{"compound": "gaseous HfCl3(NMe2)", "system": "name: trichloro(dimethylamido)hafnium", "method": "ωB97X-D3(BJ)", "largest angle subtended at Hf by Cl and N [deg]": 108}
{"compound": "gaseous HfCl4(NCMe)", "system": "name: (acetonitrile)tetrachlorohafnium", "method": "ωB97X-D3(BJ)", "largest angle subtended at Hf by Cl and N [deg]": 180}